Calculated properties

OH-terminated amorphous SiO₂ (4.1 OH nm⁻²), reaction O-[C3H9Si]* + SiH2(NEt2)2 → O-SiH2(NEt2)* + [C3H9Si]NEt2 (SiH2(NEt2)2 = bis(diethylamino)silane) at a full inhibitor layer of (dimethylamino)trimethylsilane (bound by SiMe3(NMe2) + H* → SiC3H9* + C2H7N; 2.8 per nm²), less one molecule per cell,, cell footprint 1.45 nm², gas pressure set to 10 Pa
functional: transition-state theory on HSE06-D3(BJ)//r2SCAN+rVV10
remark: not checked against measurements; from a constrained structure, not a true saddle; one patch of a glass that a learned potential made; the slab has a lower form; with estimated vibrations
log10 of the first-order rate constant for reaction of the adsorbed species, in s⁻¹, at 250 °C: -10.2